Computed values

## Ni segregated at the Σ5 (210)[001] symmetric tilt grain boundary in fcc Al, solute swapped for an Al atom 2.0 Å from the plane of the boundary, one per 0.89 nm² of boundary area
r2SCAN results
remark: this method missed its lab check; may depend on the cell's size
segregation energy from a substitutional site in bulk Al (negative if bound): -0.08 eV